r²SCAN+U+rVV10 predicts that MnO<sub>7</sub>SeW [R-3m] has an energy of formation of -1.61 eV per atom.

r2SCAN gives Fe<sub>4</sub>Rh<sub>2</sub>Si<sub>6</sub>Y<sub>3</sub> [I4/mmm] an energy of formation of -0.77 eV per atom.

r²SCAN+rVV10 predicts that RuSbTe<sub>4</sub> [P2<sub>1</sub>/c] has an energy of formation of -0.08 eV per atom.

r²SCAN+rVV10 gives Zn2InCrS5 [P63/mmc] an energy of formation of -0.82 eV per atom.

r²SCAN+U gives EuO<sub>4</sub>PrTi [P2<sub>1</sub>/c] an energy of formation of -3.33 eV per atom.

r2SCAN predicts that barium oxide [P6<sub>2</sub>22] has an energy of formation of -2.65 eV per atom. Experiment gives BaO (Fm-3m) a formation enthalpy of -558.2 kJ/mol (298 K).

r2SCAN predicts that Fe2P-type hafnium oxide (spin-unpolarized) has an energy of formation of -3.69 eV per atom. In the lab, HfO2 (monoclinic, P21/c) shows a formation enthalpy of -1144.7 kJ/mol (298 K).

r2SCAN gives GaMn<sub>3</sub>ScZr [P6<sub>3</sub>mc] an energy of formation of -0.30 eV per atom.